monoclinic Al1 Sn2 Zr5 [C2/c], neutral antisite zirconium on the tin sublattice, 32-atom cell | DFT-r2SCAN | DOS near EF (about ±0.4 eV) 0.893 states/eV per atom
rhombohedral Cr1 Se6 Zr3 [R3̄], substitutional bismuth impurity at the zirconium site (site 2 of 2), 1 in 9 | DFT-PBEsol | DOS near EF (about ±0.4 eV) 0.461 states/eV per atom | spin polarisation near the Fermi level 10.03 % | total spin magnetic moment of the cell 9.88 μ_B | maximum spin magnetic moment on a single atom 3.231 μ_B